crystal, space group, theory, result
MnAl3, I4/mmm, r2SCAN meta-GGA, stabilisation energy of spiral magnetic order with respect to the lowest-energy collinear order 0.0 meV per magnetic atom; relative reduction in the energy cost of a spin twist due to competing magnetic couplings 60 %; canting angle from collinear alignment of the spin spiral's closest spins that rotate relative to each other 0.00 deg; turn angle per unit length of the magnetic spiral 0 ° per nm
RbGd2CuTe4, Cmcm, r2SCAN meta-GGA, stabilisation energy of spiral magnetic order with respect to the lowest-energy collinear order 0.0 meV per magnetic atom; canting angle from collinear alignment of the spin spiral's closest spins that rotate relative to each other 0.00 deg; turn angle per unit length of the magnetic spiral 0 ° per nm
BaGdCuTe3, Cmcm, r2SCAN meta-GGA, stabilisation energy of spiral magnetic order with respect to the lowest-energy collinear order 0.0 meV per magnetic atom; canting angle from collinear alignment of the spin spiral's closest spins that rotate relative to each other 0.00 deg; turn angle per unit length of the magnetic spiral 0 ° per nm
Ca2TaMoO6, "P21/m, monoclinic", r2SCAN+U, stabilisation energy of spiral magnetic order with respect to the lowest-energy collinear order 0.0 meV per magnetic atom; relative reduction in the energy cost of a spin twist due to competing magnetic couplings 5 %; canting angle from collinear alignment of the spin spiral's closest spins that rotate relative to each other 0.00 deg; turn angle per unit length of the magnetic spiral 0 ° per nm
Ba3Fe2O6, I4/mmm, r2SCAN+U, stabilisation energy of spiral magnetic order with respect to the lowest-energy collinear order 0.0 meV per magnetic atom; canting angle from collinear alignment of the spin spiral's closest spins that rotate relative to each other 0.00 deg; turn angle per unit length of the magnetic spiral 0 ° per nm
CuFeO3, "R-3, rhombohedral", r2SCAN+U+rVV10, stabilisation energy of spiral magnetic order with respect to the lowest-energy collinear order 0.0 meV per magnetic atom; relative reduction in the energy cost of a spin twist due to competing magnetic couplings 0.00 %; canting angle from collinear alignment of the spin spiral's closest spins that rotate relative to each other 0.00 deg; turn angle per unit length of the magnetic spiral 0 ° per nm
In3CrO6, "Ia-3, cubic", r2SCAN meta-GGA, stabilisation energy of spiral magnetic order with respect to the lowest-energy collinear order 0.0 meV per magnetic atom; turn angle per unit length of the magnetic spiral 0 ° per nm; canting angle from collinear alignment of the spin spiral's closest spins that rotate relative to each other 0.00 deg